Q: What does r²SCAN+D3(BJ) give for a 2D form of rhombohedral Hf3S5Se (R3) (1 layer)?
A: The electron band mass is 0.43 mₑ.